Calculated properties

AgCuAs2Te2 (Pmn21), Br substituting for Te (next to 3 Ag and 1 As), 1 in 8
functional: GGA-PBEsol
density of states within about 0.4 eV of the Fermi energy: 0.306 states/eV per atom

Zr₂Se₃Te (Cm, #8)
functional: PBE+D3(BJ)
remark: doubtful
density of states within about 0.2 eV of the Fermi energy: 0.149 states/eV per atom

aluminum antimonide, neutral Al on the Sb site (Al_Sb) in a sheet, 36-atom cell
functional: GGA-PBEsol
height difference Δz between the highest and lowest atoms: 6.436 Å
average displacement of first-nearest-neighbor atoms away from the defect site: -0.136 Å
largest atomic shift in the host crystal: 0.255 Å

MgCd2O3 (P-3m1), (10-10) surface, 5.6 Å film
functional: GGA-PBEsol
surface energy σ: 1.62 J/m^2

C₃Si₃N₈ (Pm, #6), neutral Si on the C site (Si_C) (site 1 of 3), 42-atom cell, from the pure elements
functional: PBE+D3(BJ)
remark: doubtful: it includes the strain energy of another functional's geometry
formation energy E_f: -4.03 eV

zirconium diphosphide(010) surface (Pnma, #62), 7.0 Å film
functional: GGA-PBEsol
mean distance to the closest neighbouring atom: 2.434 Å
film thickness (nucleus to nucleus): 5.492 Å
shortest nearest-neighbor distance: 2.270 Å

Ga4Al2P3SbAs2 (Cm)
functional: GGA-PBE
hole effective mass (harmonic mean over directions): 0.177 m₀
enthalpy of mixing ΔH_mix from the Cm end members Ga₄Al₂P₃As₃ and Ga₄Al₂P₃Sb₃: 2.425 meV per atom

Mo2Pt3Au3 (P4mm)
functional: revPBE
density of states within about 0.4 eV of the Fermi energy: 1.537 states/eV per atom

Sn2SeS3 (R-3m), Te substituting for S, 1 in 12
functional: r²SCAN
calculated largest spacing between adjacent energy levels near the Fermi level: 0.583 eV
calculated energy separation between the highest filled and lowest empty states: 0.583 eV

Al₃NiPtCo(110) surface (C2/m, #12), 9.7 Å film
functional: GGA-PBE
E_vac − E_F: 4.53 eV

VNb₂Si₆ (C222, #21), neutral vacancy on the Nb sublattice (v_Nb), 36-atom cell, from the pure elements
functional: PET-OMat-S (machine-learned potential)
formation energy E_f: 3.88 eV

ZnMg₃Se₂S₂ (Cm, #8)
functional: r²SCAN
cell volume per atom: 23.5 Å³/atom

Cd3S2Se (P-3m1), (11-20) surface, 5.8 Å film
functional: DFT-LDA
E_vac − E_F: 5.24 eV

rutile hafnium dioxide(100) surface (P4₂/mnm, #136), 12.0 Å film
functional: GGA-PBE
remark: doubtful: it includes the strain energy of another functional's geometry
surface energy σ: 1.27 J/m^2

MoS2, sheet
functional: LAK
conduction band minimum below the vacuum level: 4.20 eV

Mg₄HgTe₅(100) surface (I4̄, #82), 20.4 Å film
functional: GGA-PBEsol
conduction band minimum below the vacuum level: 4.16 eV